## Li2La3O(BO3)3 (Cm)
DFT (r2SCAN) results
magnetic moment per atom: 0.00 μB/atom

## orthorhombic Cs$_{2}$K$_{7}$Br$_{9}$ (No. 38)
r2SCAN+rVV10 results
magnetic moment per atom: 0.00 μB/atom

## orthorhombic KMnMoF$_{6}$ (No. 47)
r2SCAN+U results
magnetic moment per atom: 0.00 μB/atom

## orthorhombic Sr$_{2}$Fe$_{2}$O$_{5}$ (No. 46)
DFT (r2SCAN) results
magnetic moment per atom: 0.00 μB/atom

## wolframite-type InNbO$_{4}$
DFT-PBE results
magnetic moment per atom: 0.00 μB/atom

## orthorhombic Cr$_{2}$O$_{3}$ (No. 19)
r2SCAN+U results
magnetic moment per atom: 0.00 μB/atom

## trigonal NaUOsO$_{6}$ (No. 163)
DFT (r2SCAN) results
magnetic moment per atom: 0.00 μB/atom

## rhombohedral Zr$_{2}$Co$_{3}$Ga (No. 166)
DFT (r2SCAN) results
magnetic moment per atom: 0.00 μB/atom